Simulation summary

amorphous In-Ga oxide (In:Ga = 3:1), Ga atom (bonded to 5 O; to 6 O without the defect; 2.16 Å from the defect) at an O vacancy holding two H (charge 0; as two H on metals; the missing O was bonded to 3 In and 1 Ga; nearest metals In at 2.1 Å, Ga at 2.2 Å, In at 2.3 Å, In at 2.4 Å and In at 3.3 Å)
functional: HSE06 on r2SCAN geometries
remark: such values missed their lab check; a learned potential made the glass
⁷¹Ga NMR quadrupolar coupling parameter C_Q: -17.1 MHz

gas-phase proton-transfer reaction InCl₂F + HF → InClF₂ + HCl
functional: PW6B95-D3(BJ)//ωB97X-D3(BJ)
ΔH_rxn at 298 K: 58.3 kJ mol⁻¹

the second transition state in the aqueous cleavage of the Si-N bond of Si(OSiH3)3-NHSiH3 (a cluster model of silicon oxynitride) by two HF, 3 further explicit waters, etchant at 1 mol/L, its parts already together, associative path; at this point: Si-N breaks
functional: ωB97M-V/SMD//B3LYP-D4
Wiberg bond index of the Si–N bond to the leaving group: 0.18
IAO charge on the central Si atom: 1.94 e
q_IAO(leaving N): -0.98 e

Cu/1T-HfSe₂ monolayer (single adatom)
functional: r2SCAN+rVV10
remark: may depend on the cell and k-mesh
d_min(adatom–Se) at the lowest-energy adsorption site: 2.30 Å
height above the topmost atom of the clean surface at the most stable adsorption site: 0.31 Å
QTAIM (Bader) charge at the minimum-energy site: 0.28 e
magnitude of the Hirshfeld atomic spin population N↑ − N↓ of the adatom at the minimum-energy site: 0.00 μB

ScF₃(100) surface at a six-coordinate site, reaction Sc* + 3 F* + 2 CO(g) → Sc vacancy + ScF3(CO)2(g) at a top Sc atom (originally bonded to 6 F), 1.62 nm² surface cell
functional: r2SCAN+rVV10
remark: not checked against measurements; includes a rearrangement of the surface; the vacancy's form may be peculiar to r2SCAN+rVV10
ΔE_rxn per atom removed (overall reaction): 3.44 eV

a-InGaZnO (In:Ga:Zn = 1:1:2), O atom (bonded to 1 Ga and 3 Zn at 1.87 to 2.02 Å), defect-free quenched configuration #8
functional: r2SCAN
remark: such values missed their lab check; a learned potential made the glass
electric quadrupole coupling constant C_Q of the O-17 nucleus: -1.76 MHz
asymmetry ηQ of the quadrupole coupling tensor: 0.83

monoclinic HfO₂, defect pair of an aluminum-for-hafnium substitution and a lutetium-for-hafnium substitution, charge -1, spin 1/2, about C1 symmetry, nucleus: O with 3 Hf at 2.04 to 2.13 Å, 4.92 Å from the atom with the most spin
functional: DD-PBE0 on HSE06 geometries
remark: this charge is never the stable one; the sign means little, as η is near 1
eQV_zz/h at the ¹⁷O nucleus: -0.63 MHz

elementary step Si₂Cl₆* → SiCl₂SiCl₃* + Cl* on the Si termination of CoSi₂(111) at 5.4 nm⁻² Co precoverage, surface cell area 1.12 nm²
functional: RPBE//rev-vdW-DF2
remark: the saddle is mainly another motion than the bond's breaking; the reactant is unbound in this method, so this means little
activation energy from the adsorbed reactant: 0.24 eV

nitrogen vacancy near the Si₃N₄/GaN(11̄00) interface, 2.5 Å from interface 2 in a-Si₃N₄, coordinated by 3 Si
functional: r2SCAN
remark: one site in one model; one charge is only metastable; the glass itself may hold the carrier; not converged with the cell's size; the same calculation in HSE06 missed its lab check
ε(+3/+2) − E_VBM, GaN: 0.97 eV
ε(+3/+1) − E_VBM, GaN: 0.60 eV

amorphous In-Ga oxide (In:Ga = 1:5), O atom (bonded to 3 Ga; 3.83 Å from the defect) at an O vacancy (charge +2; the missing O was bonded to 1 In and 2 Ga; nearest metals Ga at 1.9 Å, In at 2.2 Å, Ga at 2.3 Å, Ga at 3.2 Å and Ga at 3.3 Å)
functional: LAK on r2SCAN geometries
remark: such values missed their lab check; a learned potential made the glass
electric quadrupole coupling constant C_Q of the O-17 nucleus: 6.25 MHz

the reaction Ir(hfac)* + H* → Ir* + Hhfac* on Ir(111), Hhfac: hexafluoroacetylacetone (enol), hfac: hexafluoroacetylacetonate
functional: rev-vdW-DF2
remark: this method missed its lab check; only an estimate, as no saddle converged
activation barrier with respect to the separately adsorbed reactants: 1.36 eV

elementary step N₂O* → N₂* + O* on CO-covered Mo(110) with 10.7 preadsorbed CO per nm², surface cell area 1.12 nm²
functional: harmonic transition-state theory on optB88-vdW//rev-vdW-DF2
remark: the same calculation in rev-vdW-DF2 missed its lab check on clean surfaces' barriers; an adsorbed state may be short-lived; the layer rearranges into a higher form than its reference, and a lower one may exist
200 °C forward rate constant, log10(k/s⁻¹): 12.2
300 °C forward rate constant, log10(k/s⁻¹): 12.4
400 °C forward rate constant, log10(k/s⁻¹): 12.5

β-Si₃N₄(101̄0) (NH₂: 4.5 nm⁻², NH: 4.5 nm⁻²), band of the Si-N stretch of NH2 bonded to Si (3 modes per cell), cell area 1.3 nm²
functional: r2SCAN+rVV10
remark: not checked against measurements
surface-normal component of the infrared intensity per cell: 220 km/mol

Si dangling bond back-bonded to three C atoms near the interface of SiO₂ on the polar (0001) and (000-1) faces of 4H-SiC, 0.8 Å into the 4H-SiC from interface 1, the Si face, (0001), of 4H-SiC against SiO2, total charge 0, reaction: Si-H + H′2 → Si-H′ + HH′
functional: HISS
remark: one path at one site in one model; an end point may not be fully relaxed; the reactants have a lower arrangement; the products have a lower arrangement; the same calculation in HSE06 missed its lab check
energy change of the reaction (products minus reactants): 0.00 eV

amorphous Ga-Zn-O with Ga:Zn = 1:2, O atom (bonded to 1 Ga and 2 Zn; 3.73 Å from the defect) at interstitial H (charge -1; as a hydroxyl; nearest metals Zn at 2.4 Å, Zn at 2.4 Å, Zn at 2.4 Å, Zn at 2.7 Å and Ga at 2.9 Å)
functional: LAK on r2SCAN geometries
remark: such values missed their lab check; a learned potential made the glass; it may ionize in a larger cell; metals trap two of the electrons, and in HSE06 such forms are almost never as stable as charge +1; includes a lasting rearrangement of the glass
electric quadrupole coupling constant C_Q of the O-17 nucleus: -4.16 MHz

reaction Ru(hfac)2(CO)2(g) + 3/2 CH3OH(g) → Ru(s) + 4 CF3CHO(g) + C2H4(g) + 7/2 CO(g), hfac: hexafluoroacetylacetonate
functional: rev-vdW-DF2
remark: this method missed its lab check, putting depositions too far uphill
ΔEel for the reaction: 6.33 eV
reaction free energy at 200 °C with each gas at 1 bar: 0.65 eV
reaction free energy at 300 °C with each gas at 1 bar: -0.41 eV
reaction free energy at 400 °C with each gas at 1 bar: -1.46 eV